Computed values

Q: What does transition-state theory on rev-vdW-DF2//r2SCAN+rVV10 give for the reaction O-H* + Hf(NEtMe)4 → O-Hf(NEtMe)3* + HNEtMe (Hf(NEtMe)4 = tetrakis(ethylmethylamido)hafnium) on OH- and H-passivated Si(100)-(2×1) with one of each on every dimer and the OH groups lined up on a single side of the row (lateral cell area 1.18 nm², under 10 Pa of gas) (remark: this method missed its lab check on sticking probabilities; an upper limit; crowded by its periodic images; no saddle was found)?
A: The lg(r_net / s⁻¹) per site, competing pathways excluded, T = 150 °C is 4.1, the lg(r_net / s⁻¹) per site, competing pathways excluded, T = 250 °C is 4.1, the lg(r_net / s⁻¹) per site, competing pathways excluded, T = 350 °C is 4.0 and the lg(r_net / s⁻¹) per site, competing pathways excluded, T = 450 °C is 4.0.

Task: estimate the transition-state theory on rev-vdW-DF2//r2SCAN+rVV10 result for the reaction O-H* + HfCp(NMe2)3 → O-Hf(C5H5)(NMe2)2* + HNMe2 (HfCp(NMe2)3 = (cyclopentadienyl)tris(dimethylamido)hafnium) at a full inhibitor layer of trimethoxy(phenyl)silane (bound by SiPh(OMe)3 + H* → SiC8H11O2* + CH4O; 2.5 per nm²) on amorphous HfO2 with 6.7 OH per nm² (1.19 nm² cell, gas at 10 Pa) (remark: not checked against measurements; a structure isn't fully relaxed; from a constrained structure, not a true saddle; one patch of a glass that a learned potential made; with estimated vibrations).
Answer: log10 of the first-order rate constant for reaction of the adsorbed species, in s⁻¹, at 250 °C -51.2

Task: estimate the r2SCAN+rVV10 result for the reaction Hf(NMe2)4 → C8H23HfN4* + H* (by C-H scission; Hf(NMe2)4 = tetrakis(dimethylamido)hafnium) at a full inhibitor layer of 1,3-diisopropylimidazol-2-ylidene (bound by IiPr → IiPr*; 1.3 per nm²), less one molecule per cell, on clean (111) facet of Cu (1.48 nm² periodic slab model) (remark: not checked against measurements; an unconfirmed saddle).
Answer: transition-state level, with the zero of energy at the separated reactants -0.80 eV and ETS − EIS, with the adsorbed state as initial state (IS) 0.85 eV

Q: What does ωB97M-V//r2SCAN+rVV10 give for the reaction O-H* + ZnEt2 → O-ZnEt* + C2H6 (ZnEt2 = diethylzinc) at a full inhibitor layer of (dimethylamino)trimethylsilane (bound by SiMe3(NMe2) + H* → SiC3H9* + C2H7N; 2.7 per nm²), less one molecule per cell, on non-crystalline Al2O3 with 7.2 surface OH groups per square nanometer (1.11 nm² periodic slab model) (remark: not checked against measurements; one patch of a glass that a learned potential made; the slab has a lower form)?
A: The transition-state level, with the zero of energy at the separated reactants is -0.68 eV, the ETS − EIS, with the adsorbed state as initial state (IS) is 0.60 eV, the change in transition-state energy on inhibition, inhibited minus uninhibited, most favourable site on each surface is -0.12 eV, the reaction energy from the separated reactants to the adsorbed products is -2.63 eV and the net reaction energy with reactants and products at infinite separation is -2.18 eV.